| Crystal | Space group | System | Method | Result |
|---|---|---|---|---|
| CaPt5 | P6/mmm | -1% biaxial strain in the (11-20) plane | GGA-PBEsol | strain normal to the (11-20) plane 0.970 % |
| VNbO4 | Pc | - | r²SCAN | net magnetic moment 0.3 μB per atom |